{"formula": "corundum (aluminium oxide)", "case": "interstitial W atom (W(i)), charge +2, spin 1, about S6 symmetry, nucleus: Al with 6 O at 1.78 to 2.18 Å, 2.31 Å from the atom with the most spin, mean of 2 alike", "xc": "PBEsol on HSE06 geometries", "²⁷Al nuclear quadrupole coupling constant (NQCC) [MHz]": -9.65, "N↑ − N↓ in the atom's Voronoi cell [electrons]": 0.007}
{"formula": "2H-aluminium nitride", "case": "Ca–Zn complex (Ca(Al)–Zn(Al)), charge +1, spin 3/2, about Cs symmetry, nucleus: Al with 4 N at 1.85 to 1.95 Å, 1.95 Å from the atom with the most spin, mean of 2 alike", "xc": "PBEsol on HSE06 geometries", "remark": "a state with opposed spins is lower; the ground state is unsure", "²⁷Al nuclear quadrupole coupling constant (NQCC) [MHz]": 8.82, "N↑ − N↓ in the atom's Voronoi cell [electrons]": 0.002}
{"formula": "monoclinic zirconium oxide", "case": "Al–N complex (Al(Zr)–N(O)), charge -1, spin 1/2, on the O site with 3 Zr at a mean 2.09 Å, about C1 symmetry, nucleus: Al with 5 O at 1.86 to 2.10 Å and 1 N at 2.00 Å, part of the defect, 2.0 Å from the atom with the most spin", "xc": "DD-PBE0 on HSE06 geometries", "remark": "this charge is never the stable one", "²⁷Al nuclear quadrupole coupling constant (NQCC) [MHz]": 4.15, "N↑ − N↓ in the atom's Voronoi cell [electrons]": -0.004}
{"formula": "HfZrO4", "sg": "Pc", "case": "Al on Hf's site next to La on Hf's site, polar orthorhombic phase, Hf and Zr in alternate (001) planes, charge -1, spin 1/2, about C1 symmetry, nucleus: Al with 6 O at 1.88 to 2.02 Å, part of the defect, 1.88 Å from the atom with the most spin", "xc": "PBEsol on HSE06 geometries", "remark": "this charge is never the stable one", "²⁷Al nuclear quadrupole coupling constant (NQCC) [MHz]": -5.45, "N↑ − N↓ in the atom's Voronoi cell [electrons]": -0.007}
{"formula": "3C-carborundum", "sg": "F-43m, cubic", "case": "Al–C complex (Al(Si)–C(Si)), 3C polytype, charge 0, spin 1/2, about Cs symmetry, nucleus: Al with 4 C at 1.95 to 2.19 Å, part of the defect, 2.19 Å from the atom with the most spin", "xc": "hybrid DFT (HSE06)", "²⁷Al nuclear quadrupole coupling constant (NQCC) [MHz]": 17.8, "asymmetry of the EFG tensor": 0.04, "N↑ − N↓ in the atom's Voronoi cell [electrons]": 0.056, "integrated s spin density inside the atomic PAW sphere [electrons]": -0.004, "site-projected net spin of p character (PAW sphere) [electrons]": 0.028, "integrated d spin density inside the atomic PAW sphere [electrons]": 0.012}
{"formula": "rutile TiO2", "sg": "P42/mnm", "case": "Al on Ti's site next to Mg on Ti's site, charge 0, spin 1/2, about C1 symmetry, nucleus: Al with 6 O at 1.77 to 2.04 Å, part of the defect, 2.04 Å from the atom with the most spin", "xc": "PBEsol on HSE06 geometries", "remark": "a lower, rearranged state exists", "²⁷Al nuclear quadrupole coupling constant (NQCC) [MHz]": 5.46, "N↑ − N↓ in the atom's Voronoi cell [electrons]": -0.003}
{"formula": "cubic yttrium(III) oxide", "sg": "Ia-3, cubic", "case": "Al dopant on an Y site (Al(Y)), charge +1, spin 1/2, on the Y site with 6 O at a mean 2.28 Å, about C1 symmetry, nucleus: Al with 4 O at 1.82 to 1.88 Å, part of the defect, 2.89 Å from the atom with the most spin", "xc": "PBEsol on HSE06 geometries", "²⁷Al nuclear quadrupole coupling constant (NQCC) [MHz]": 3.20, "N↑ − N↓ in the atom's Voronoi cell [electrons]": -0.004}
{"formula": "cubic C (carbon)", "sg": "Fd-3m, cubic", "case": "Al–B complex (Al(C)–B(C)), charge +1, spin 1/2, about Cs symmetry, nucleus: Al with 3 C at 1.80 to 1.84 Å and 1 B at 1.92 Å, part of the defect, 1.84 Å from the atom with the most spin", "xc": "hybrid DFT (HSE06)", "remark": "probably depends on the cell's size; the sign means little, as η is near 1", "²⁷Al nuclear quadrupole coupling constant (NQCC) [MHz]": 24.2, "asymmetry of the EFG tensor": 0.96}
{"formula": "rutile stannic oxide", "sg": "P42/mnm, tetragonal", "case": "Al–Zn complex (Al(Sn)–Zn(Sn)), charge -2, spin 1/2, about Cs symmetry, nucleus: Al with 6 O at 1.88 to 2.01 Å, part of the defect, 2.01 Å from the atom with the most spin", "xc": "r²SCAN on HSE06 geometries", "²⁷Al nuclear quadrupole coupling constant (NQCC) [MHz]": -1.98, "N↑ − N↓ in the atom's Voronoi cell [electrons]": -0.009}